Calculated properties

rVV10 run on S (sulfur) in Cmcm, No. 63 (remark: doubtful: it relaxed to a cell whose proportions differ from the given one's by over 8%) finished: lowest Γ-point phonon frequency excluding acoustic modes (imaginary reported as negative) = 64.03 cm⁻¹